Computed values

* RbO4I [#216]: PBEsol (remark: doubtful: it includes the strain energy of another functional's geometry) formation energy -0.6 eV per atom
* AlVO3 [#148], (0001)-plane biaxial strain: -4.5%, cell clamped out of plane: optB86b-vdW calculated band gap 0.0 eV
* Pb3SSeTe [#156]: PBEsol cell volume per atom 29 Å^3/atom
* WAsBr, sheet, +0.5% biaxial strain in its plane: PBEsol frequency of the lowest Γ-point optical mode (negative values denote imaginary frequencies) 141.6 1/cm
* CuInSi [I4mm]: rev-vdW-DF2 DOS near EF (about ±0.2 eV) 0.414 states/eV per atom
* sodium hydride [#225], +2.4% axial strain along [001] at fixed cross-section: PBE+D3(BJ) static dielectric constant 9
* gamma′-tetranickel nitride: PBE magnetization M 0.4 μB per atom
* Ni2Pd [#164]: PBEsol (remark: doubtful) DOS near EF (about ±0.2 eV) 1.679 states/eV per atom, largest local magnetic moment (spin contribution) 0.736 μB
* Zr5HfN6 [#187], (10-10) in-plane biaxial strain of +2%: PET-OMat-S (machine-learned potential) cell volume per atom 12 Å^3/atom
* Li3VO3 [Fmm2]: PBE+U lattice parameter a 11.81 Å, unit-cell parameter b 11.99 Å, lattice parameter c 8.356 Å
* TaTiSi2 [Cmmm]: MACE-MPA-0 (machine-learned potential) (remark: without LO-TO splitting) highest optical phonon frequency at Γ 355 1/cm
* ZnMg3O4 [#166]: MACE-MPA-0 (machine-learned potential) (remark: without LO-TO splitting) highest optical phonon frequency at Γ 579 1/cm
* HgCdSSe [#25], (001)-plane biaxial strain: +3.6%, cell clamped out of plane: vdW-DF-cx calculated band gap 0.0 eV
* SnMo2WTe8, isolated sheet, +2.25% in-plane uniaxial strain perpendicular to the shortest lattice vector: rev-vdW-DF2 DOS near EF (about ±0.2 eV) 0.522 states/eV per atom
* Li2TaNbO6 [R-3], +1.6% uniaxial strain along [0001]: MACE-MPA-0 (machine-learned potential) elastic strain energy 1.730 meV/atom, uniaxial normal stress (compression negative) 3.159 GPa
* CuPt-type copper gallium sulfide: PW91 (remark: doubtful: it includes the strain energy of another functional's geometry) structural energy difference relative to the I-42d form 176.5 meV/atom